{"compound": "tetragonal ZnCdHg2S4", "space_group": "I-4, No. 82", "method": "PET-MAD-S 1.6 (machine-learned potential)", "ΔEf [eV per atom]": -0.57}
{"compound": "monoclinic SrTe2", "space_group": "C2/c, No. 15", "method": "PBEsol", "min. optical phonon freq. at Γ (imag. as negative) [cm^-1]": 37.85, "lattice thermal conductivity at 300 K, averaged over x, y and z [W/m·K]": 1.115, "orientation-averaged phonon thermal conductivity at 300 K for isotopically pure material [W/m·K]": 1.118}
{"compound": "hexagonal Zr2S", "space_group": "P63/mmc, No. 194", "system": "uniaxial strain ε = -0.75% along [0001]", "method": "HSEsol", "min. optical phonon freq. at Γ (imag. as negative) [cm^-1]": 89.22}
{"compound": "Li2Ba2ZrS5", "space_group": "C2/m", "method": "WC", "average volume per atom [Å³ per atom]": 22.9}
{"compound": "orthorhombic ordered Sn0.5Ge0.5", "space_group": "Pmna, No. 53", "method": "PBEsol", "remark": "without LO-TO splitting", "top zone-centre optical mode [cm^-1]": 260}
{"compound": "Cd2HfO4", "space_group": "C2/m", "method": "r²SCAN", "remark": "doubtful: two programs disagree under PBEsol; without LO-TO splitting", "top zone-centre optical mode [cm^-1]": 680}
{"compound": "Al3N2P", "space_group": "P3m1", "method": "BEEF-vdW", "average volume per atom [Å³ per atom]": 13.5}
{"compound": "K2MgGeS4", "space_group": "I-42m", "method": "r²SCAN", "εs": 7.3}
{"compound": "monoclinic Ga3AlNSb3", "space_group": "Cm, No. 8", "method": "r²SCAN", "density of states within about 0.2 eV of the Fermi energy [states/eV per atom]": 0.157}
{"compound": "tetragonal Mg2AgAlSe4", "space_group": "I-42m, No. 121", "system": "(001) in-plane biaxial strain of +2.4%", "method": "r²SCAN", "εs": 7.6}
{"compound": "tetragonal VAgSi2", "space_group": "P4/mmm, No. 123", "method": "rMS-RPBEl", "density of states within about 0.2 eV of the Fermi energy [states/eV per atom]": 0.467}
{"compound": "tetragonal TiAgGa", "space_group": "P4/nmm, No. 129", "method": "vdW-DF2", "density of states within about 0.2 eV of the Fermi energy [states/eV per atom]": 0.684}
{"compound": "trigonal MgHg3Se2Te2", "space_group": "P3m1, No. 156", "system": "pressure: 8 GPa", "method": "mTASK", "calculated min. direct gap [eV]": 0.310}
{"compound": "rhombohedral NaGaIn2Br6", "space_group": "R-3, No. 148", "method": "r²SCAN", "average volume per atom [Å³ per atom]": 31.0}
{"compound": "orthorhombic Ti3Nb", "space_group": "Cmcm, No. 63", "method": "PBEsol", "average volume per atom [Å³ per atom]": 16.8}
{"compound": "tetragonal sodium tetraiodoindate", "space_group": "I-4, No. 82", "method": "MACE-MPA-0 (machine-learned potential)", "bulk modulus B0 [GPa]": 5}
{"compound": "tetragonal CaMg2Pd3", "space_group": "P4/mmm, No. 123", "system": "cell parameters taken from CaMg2Ag3", "method": "r²SCAN", "mean nearest-neighbour (NN) spacing [Å]": 2.911, "avg. 1NN shell distance (Pd site) [Å]": 3.128}
{"compound": "tetragonal BaZn4GeSi2", "space_group": "P4/mmm, No. 123", "method": "r²SCAN", "phonon-limited in-plane resistivity ρab at 300 K [micro-ohm cm]": 36.31, "phonon resistivity ρph parallel to c at T = 300 K [micro-ohm cm]": 41.07, "e-ph coupling constant": 0.401, "mean free path le of conduction electrons at 300 K [nm]": 8.118}
{"compound": "monoclinic YScAl2N4", "space_group": "P2/m, No. 10", "system": "under biaxial strain of +3.6% in the (001) plane, other dimensions fixed", "method": "r²SCAN", "calculated min. direct gap [eV]": 1.289}
{"compound": "cubic YTiPtPd", "space_group": "F-43m, No. 216", "method": "PBEsol", "average volume per atom [Å³ per atom]": 18.0}
{"compound": "monoclinic Sr2ScIn3O8", "space_group": "Cm, No. 8", "method": "PBEsol", "⟨ε∞⟩": 4.714, "direction-averaged n(0)": 2.171}
{"compound": "rhombohedral Ga4AlBN6", "space_group": "R3, No. 146", "method": "r2SCAN+D4", "harmonic average of the effective mass of holes over crystal directions [m₀]": 0.708}
{"compound": "tetragonal Mg2PbSe4", "space_group": "I-42m, No. 121", "method": "PET-OMat-S (machine-learned potential)", "ΔEf [eV per atom]": -0.71}
{"compound": "orthorhombic La4O4TeS", "space_group": "Cmmm, No. 65", "method": "PBEsol", "average volume per atom [Å³ per atom]": 20.5}
{"compound": "cubic AgCu", "space_group": "Pm-3m, No. 221", "method": "HSE06", "remark": "without LO-TO splitting", "top zone-centre optical mode [cm^-1]": 179}
{"compound": "tetragonal AgCuHgGeS4", "space_group": "I-4, No. 82", "method": "r²SCAN", "remark": "doubtful: the gap is so narrow that the bands may be inverted", "harmonic average of the effective mass of holes over crystal directions [m₀]": 0.203}
{"compound": "tetragonal zirconium monotelluride", "space_group": "I41md, No. 109", "method": "SOGGA11", "min. optical phonon freq. at Γ (imag. as negative) [cm^-1]": 100.8}
{"compound": "tetragonal dipotassium monoxide", "space_group": "P42/mnm, No. 136", "method": "r²SCAN", "ΔEf [eV per atom]": -1.12, "experimental value": "K2O (antifluorite, Fm-3m): formation enthalpy = -363.2 kJ/mol (298 K)"}
{"compound": "orthorhombic MgHg2S3", "space_group": "Immm, No. 71", "method": "PBEsol", "ΔEf [eV per atom]": -0.50}
{"compound": "ZrSi2-type hafnium digermanide", "system": "(001) in-plane biaxial strain of +1.5%", "method": "r²SCAN", "remark": "without LO-TO splitting", "top zone-centre optical mode [cm^-1]": 235}
{"compound": "YHfCu4Al2", "space_group": "P-6m2", "method": "HSE06", "calculated band gap Eg [eV]": 0.00}
{"compound": "Ti2CuGe", "space_group": "P4/mmm", "method": "HSEsol", "average volume per atom [Å³ per atom]": 14.3}